TiAl (P4/mmm), L10 structure, in tension along [001], other stresses relaxed
functional: r²SCAN
remark: past the first instability in r2SCAN
d_min(Ti–Al) at peak stress (neighbor pairs of the unstrained lattice): 3.37 Å
max. Ti-Al interatomic distance at max. stress (zero-strain neighbor list): 3.37 Å
min. Ti-Ti distance at max. stress (neighbors defined at zero strain): 2.66 Å
largest separation of initially neighboring titanium atoms at the highest stress reached: 2.66 Å
min. Al-Al distance at max. stress (neighbors defined at zero strain): 2.66 Å
largest separation of initially neighboring aluminum atoms at the highest stress reached: 2.66 Å

titanium on the Sc sublattice at the Σ5 (210)[001] symmetric tilt grain boundary in L1₂-ordered Al3Sc, 2.68 at/nm² of solute
functional: r²SCAN
d_min(Ti-Al): 2.75 Å
normal expansion relative to the clean grain boundary: 0.00 Å